Computed values

Formula	Symmetry	Case	Functional	Remark	Result
P₄SO₆	P2₁/c, no. 14	P = 3 GPa	r2SCAN+rVV10	-	volume 14 Å³/atom
Ge5SnS5Se	P3m1	-4.5% biaxial strain in the (10-10) plane	DFT (PBEsol)	doubtful: the cells may differ in a second way, such as a distortion that only some of them made, so their differences needn't come from the stated change	density 5.043 g/cm³; mean distance to the nearest neighbour 2.530 Å; shortest distance from Sn to its first shell of neighbours 2.694 Å; longest distance from Sn to its first shell of neighbours 2.843 Å; strain normal to the (10-10) plane 6.420 %
C₃Br₃N₃	C2/c, no. 15	-	DFT (LDA)	-	hole mass (harmonic mean over directions) 1.740 m_e
HfVSn₃S₁₀	P3m1, no. 156	-	HSE06+D3(BJ)	-	net magnetic moment 0.1 μB/atom